According to a fit to the RPA's screening (on r²SCAN's bands), Hg2GeSe4 (space group I-4) has an inverse range of the screening of 1.20 Å⁻¹.